compound; symmetry; case; method; result
tetragonal Ni4Cu4Zn; I4/mmm; (001) surface plane, film 7.1 angstroms in thickness; PBEsol; density of states within about 0.2 eV of the Fermi level 1.108 states/eV per atom
orthorhombic SiS2; Ibam; Se substituting for Si, 1 in 12; r²SCAN+D3(BJ); substitution energy 4.07 eV